Simulation summary

rock-salt yttrium mononitride (space group Fm-3m) was studied in DFT (PBEsol), where its bulk modulus equals 172 GPa.
Fe4PtNi3 (space group Cmmm) was studied in MACE-MPA-0 (machine-learned potential), where its bulk modulus equals 182 GPa.
Mg6Cd2CN (space group P4/mmm) was studied in SevenNet-0 (machine-learned potential), where its bulk modulus equals 67 GPa.
Ti2CdPb (space group Imma) was studied in PET-OMAD-S (machine-learned potential), where its bulk modulus equals 95 GPa.